DFT results

| Crystal | Symmetry | System | Theory | Remark | Result |
|---|---|---|---|---|---|
| TaVWN3 | No. 38 | at 1.5 GPa | LAK | - | near-Fermi-level density of states (DOS, window half-width ≈ 0.2 eV) 0.419 states/eV per atom |
| LaMnZn2 | P4/mmm | -1.5% biaxial strain in the (001) plane | PBE | - | near-Fermi-level density of states (DOS, window half-width ≈ 0.2 eV) 0.738 states/eV per atom; ⟨vF⟩ 3.933 10⁵ m/s; spin polarization near EF -7.46 %; maximum site-projected spin moment 3.301 Bohr magnetons |
| NbAlN2 | No. 164 | +2.4% biaxial strain in the (0001) plane | PBEsol | - | near-Fermi-level density of states (DOS, window half-width ≈ 0.2 eV) 0.294 states/eV per atom; ⟨vF⟩ 4.304 10⁵ m/s |
| NiPtAl3 | No. 156 | - | PBE | - | near-Fermi-level density of states (DOS, window half-width ≈ 0.2 eV) 0.212 states/eV per atom |
| blue gold (AuIn2) | - | - | PBEsol | - | near-Fermi-level density of states (DOS, window half-width ≈ 0.2 eV) 0.346 states/eV per atom; ⟨vF⟩ 11.42 10⁵ m/s; Hill shear modulus 22.49 GPa; Young's modulus (Voigt–Reuss–Hill average) 61.17 GPa; C11 97.22 GPa; C12 60.48 GPa |
| AlB3P4 | No. 44 | - | PBEsol+D3(BJ) | doubtful | near-Fermi-level density of states (DOS, window half-width ≈ 0.2 eV) 0.051 states/eV per atom |
| Au5Sn | No. 155 | -2.25% biaxial strain in the (0001) plane, other dimensions held | PBE | - | near-Fermi-level density of states (DOS, window half-width ≈ 0.2 eV) 0.246 states/eV per atom; mean biaxial stress (tension positive) -6.888 GPa |
| HfTaSnS6 | P3m1 | at 4 GPa | LDA | - | near-Fermi-level density of states (DOS, window half-width ≈ 0.2 eV) 0.249 states/eV per atom |
| Hf2Au3Ga3 | No. 38 | - | PBE | - | near-Fermi-level density of states (DOS, window half-width ≈ 0.2 eV) 0.511 states/eV per atom |
| Pb2Si3C3Sn2 | No. 160 | - | rev-vdW-DF2 | - | near-Fermi-level density of states (DOS, window half-width ≈ 0.2 eV) 0.312 states/eV per atom |
| NbRuCoAl | P4mm | +2% uniaxial strain along [001], other dimensions held | PBEsol | - | near-Fermi-level density of states (DOS, window half-width ≈ 0.2 eV) 0.784 states/eV per atom; ⟨vF⟩ 2.726 10⁵ m/s; E_strain 5.728 meV atom⁻¹; uniaxial normal stress (compression negative) 6.836 GPa |
| ZrMoN2 | No. 166 | - | LDA (VWN) | - | near-Fermi-level density of states (DOS, window half-width ≈ 0.2 eV) 0.545 states/eV per atom; ⟨vF⟩ 4.806 10⁵ m/s |